DFT results

- BaSr3Cl8 [Pm-3m]: r2SCAN+rVV10 minimum strontium–chlorine bond distance d_min 3.03 Å, minimum barium–chlorine bond distance d_min 3.11 Å
- Fe1 Ge4 Mn3 Y2 [P4̄m2, no. 115]: r2SCAN minimum iron–germanium bond distance d_min 2.47 Å, minimum manganese–germanium bond distance d_min 2.47 Å, smallest germanium–germanium separation d_min 2.51 Å, minimum yttrium–germanium bond distance d_min 3.11 Å
- C₁₀H₁₈O₂ [P2₁, no. 4]: r2SCAN+rVV10 minimum hydrogen–oxygen bond distance d_min 0.97 Å, minimum carbon–hydrogen bond distance d_min 1.09 Å, minimum carbon–oxygen bond distance d_min 1.23 Å
- K5AuPoO2 [P4/mmm]: r2SCAN+rVV10 minimum gold–oxygen bond distance d_min 2.00 Å, minimum potassium–oxygen bond distance d_min 2.61 Å, minimum potassium–polonium bond distance d_min 3.64 Å
- Au2 Ni1 Pt8 [C2/m, no. 12]: r2SCAN minimum nickel–platinum bond distance d_min 2.67 Å, smallest platinum–platinum separation d_min 2.70 Å, minimum platinum–gold bond distance d_min 2.78 Å
- Rh6IrPd [P4/mmm]: r2SCAN minimum rhodium–iridium bond distance d_min 2.67 Å, smallest rhodium–rhodium separation d_min 2.67 Å, minimum rhodium–palladium bond distance d_min 2.70 Å
- Sr2ZnWO6 [P21/c]: r2SCAN minimum tungsten–oxygen bond distance d_min 1.92 Å, minimum zinc–oxygen bond distance d_min 2.09 Å, minimum strontium–oxygen bond distance d_min 2.54 Å
- PaSc3Ru3 [R3m]: r2SCAN minimum protactinium–ruthenium bond distance d_min 2.48 Å, minimum scandium–ruthenium bond distance d_min 2.70 Å
- Ca7 Ni4 Si13 [P4/m, no. 83]: r2SCAN minimum nickel–silicon bond distance d_min 2.29 Å, smallest silicon–silicon separation d_min 2.38 Å, minimum calcium–silicon bond distance d_min 2.91 Å
- Co3 Pd5 [P4/mmm, no. 123]: r2SCAN minimum cobalt–palladium bond distance d_min 2.61 Å
- In1 Sc2 Se6 Tl3 [C2/m, no. 12]: r2SCAN+rVV10 minimum scandium–selenium bond distance d_min 2.73 Å, minimum indium–selenium bond distance d_min 2.77 Å, minimum thallium–selenium bond distance d_min 3.24 Å
- Np1 Rb2 Se4 Sn1 [P2/m, no. 10]: r2SCAN+rVV10 minimum neptunium–selenium bond distance d_min 2.80 Å, minimum tin–selenium bond distance d_min 2.99 Å, minimum rubidium–selenium bond distance d_min 3.36 Å
- Al1 Ga1 Na2 O4 [I4̄, no. 82]: r2SCAN minimum aluminum–oxygen bond distance d_min 1.77 Å, minimum gallium–oxygen bond distance d_min 1.85 Å, minimum sodium–oxygen bond distance d_min 2.32 Å
- Ca3AlP3 [Cmce]: r2SCAN minimum aluminum–phosphorus bond distance d_min 2.35 Å, minimum calcium–phosphorus bond distance d_min 2.87 Å
- LaRhGa5 [P4/mmm]: r2SCAN minimum rhodium–gallium bond distance d_min 2.56 Å, minimum lanthanum–gallium bond distance d_min 3.11 Å
- Cl6 H8 Mo1 N2 [C2/m, no. 12]: r2SCAN+U+rVV10 minimum nitrogen–hydrogen bond distance d_min 1.02 Å, minimum hydrogen–chlorine bond distance d_min 2.32 Å, minimum molybdenum–chlorine bond distance d_min 2.38 Å
- Sc3RuPt2 [P-3m1]: r2SCAN minimum scandium–platinum bond distance d_min 2.76 Å, minimum scandium–ruthenium bond distance d_min 2.81 Å
- KNaTl2I4 [P2/m]: r2SCAN+rVV10 minimum sodium–iodine bond distance d_min 3.29 Å, minimum potassium–iodine bond distance d_min 3.41 Å, minimum thallium–iodine bond distance d_min 3.44 Å
- Co1 Ga1 Mn1 Ti1 [F4̄3m, no. 216]: r2SCAN minimum manganese–gallium bond distance d_min 2.60 Å, minimum titanium–cobalt bond distance d_min 2.60 Å, minimum titanium–manganese bond distance d_min 2.60 Å
- S1 Sc5 Sn3 [P6₃/mcm, no. 193]: r2SCAN minimum scandium–sulfur bond distance d_min 2.59 Å, minimum scandium–tin bond distance d_min 2.97 Å
- Ge3 Ir4 Rh1 Y2 [P4̄m2, no. 115]: r2SCAN minimum iridium–germanium bond distance d_min 2.39 Å, minimum rhodium–iridium bond distance d_min 2.51 Å, minimum yttrium–germanium bond distance d_min 3.15 Å
- RhAuGa4 [Imma]: r2SCAN minimum rhodium–gallium bond distance d_min 2.51 Å, minimum gold–gallium bond distance d_min 2.65 Å
- Li2Ni(PO4)F [Pnma]: r2SCAN+U minimum phosphorus–oxygen bond distance d_min 1.53 Å, minimum lithium–fluorine bond distance d_min 1.85 Å, minimum lithium–oxygen bond distance d_min 1.97 Å, minimum nickel–oxygen bond distance d_min 2.01 Å
- URhSb [F-43m]: r2SCAN minimum rhodium–antimony bond distance d_min 2.84 Å, minimum uranium–rhodium bond distance d_min 2.84 Å